r2SCAN+rVV10 gives an isolated slab with 6 metal-atom layers built from bulk P42/nmc ZrO₂ in the (110) orientation (indexing cell 3.6 × 3.6 × 5.2 Å, biaxial strain: +1.5%, adsorbates: none, symmetry: constrained) (remark: not checked against measurements; keeps its phase only while its symmetry is held) a ⟨d_bond⟩ in cation layer 1 from the surface (both faces averaged) of 2.100 Å, a ⟨d_bond⟩ in cation layer 2 from the surface (both faces averaged) of 2.160 Å and a ⟨d_bond⟩ in cation layer 3 from the surface (both faces averaged) of 2.152 Å. r2SCAN+rVV10 predicts that a free-standing (0001) film of 8 cation layers cut from α (corundum, R-3c) Al2O3 (indexed on a 4.8 × 4.8 × 13.0 Å cell, with 1 NH3 taken up on each face per 20 Å² cell) (remark: not checked against measurements) has a ⟨d_bond⟩ in cation layer 1 from the surface (both faces averaged) of 1.817 Å, a ⟨d_bond⟩ in cation layer 2 from the surface (both faces averaged) of 1.903 Å, a ⟨d_bond⟩ in cation layer 3 from the surface (both faces averaged) of 1.901 Å and a ⟨d_bond⟩ in cation layer 4 from the surface (both faces averaged) of 1.898 Å. r2SCAN+rVV10 predicts that a freestanding HfO₂ membrane with (011) faces and 7 cation layers, derived from the polar oIII polymorph (Pca2_1) (bulk P ∥ c, clean slab) (remark: not checked against measurements; it may have no barrier to the lower form; only metastable) has a ⟨d_bond⟩ in cation layer 1 from the P+ face of 2.068 Å, a ⟨d_bond⟩ in cation layer 2 from the P+ face of 2.136 Å, a ⟨d_bond⟩ in cation layer 3 from the P+ face of 2.107 Å, a ⟨d_bond⟩ in cation layer 4 from the P+ face of 2.116 Å, a ⟨d_bond⟩ in cation layer 5 from the P+ face of 2.118 Å and a ⟨d_bond⟩ in cation layer 6 from the P+ face of 2.124 Å. r2SCAN+rVV10 predicts that the 4-cation-layer rutile (P42/mnm) GeO₂(110) slab in vacuum (relaxed in-plane lattice parameters, as-cut surface areas, clean surfaces) (remark: not checked against measurements) has a ⟨d_bond⟩ in cation layer 1 from the surface (both faces averaged) of 1.865 Å and a ⟨d_bond⟩ in cation layer 2 from the surface (both faces averaged) of 1.883 Å. r2SCAN+rVV10 gives an m-Hf₀.₅Zr₀.₅O₂ (110) slab in vacuum (P21/c, 8 cation layers) (cations ordered in alternating Hf and Zr planes, 1 H₂O per surface, in-plane cell area 38 Å²) (remark: not checked against measurements; sensitive to the arrangement of H) a mean metal–ligand bond distance ⟨d⟩ in metal layer 1 numbered from the termination with the higher vacuum level of 2.090 Å, a mean metal–ligand bond distance ⟨d⟩ in metal layer 2 numbered from the termination with the higher vacuum level of 2.134 Å, a mean metal–ligand bond distance ⟨d⟩ in metal layer 3 numbered from the termination with the higher vacuum level of 2.128 Å, a mean metal–ligand bond distance ⟨d⟩ in metal layer 4 numbered from the termination with the higher vacuum level of 2.132 Å, a mean metal–ligand bond distance ⟨d⟩ in metal layer 5 numbered from the termination with the higher vacuum level of 2.132 Å and a mean metal–ligand bond distance ⟨d⟩ in metal layer 6 numbered from the termination with the higher vacuum level of 2.128 Å. r2SCAN+rVV10 predicts that an unsupported (101) thin film of I41/amd anatase TiO₂ with a thickness of 4 metal-atom layers (clean surface) (remark: not checked against measurements) has a ⟨d_bond⟩ in cation layer 1 from the surface (both faces averaged) of 1.917 Å and a ⟨d_bond⟩ in cation layer 2 from the surface (both faces averaged) of 1.942 Å. r2SCAN+rVV10 gives the 4-cation-layer rutile (P42/mnm) SnO₂(110) slab in vacuum (2 adsorbed HCl per face in a 2×1 cell (43 Å²)) (remark: not checked against measurements) a ⟨d_bond⟩ in cation layer 1 from the surface (both faces averaged) of 2.101 Å and a ⟨d_bond⟩ in cation layer 2 from the surface (both faces averaged) of 2.061 Å. r2SCAN+rVV10 gives a free-standing (100) film of 5 cation layers cut from body-centred tetragonal (P42/mnm) AlN (orientation given in the axes of a 5.3 × 5.3 × 3.1 Å cell, both faces clean) (remark: not checked against measurements) a ⟨d_bond⟩ in cation layer 1 from the surface (both faces averaged) of 1.831 Å, a ⟨d_bond⟩ in cation layer 2 from the surface (both faces averaged) of 1.874 Å and a ⟨d_bond⟩ in cation layer 3 from the surface (both faces averaged) of 1.880 Å.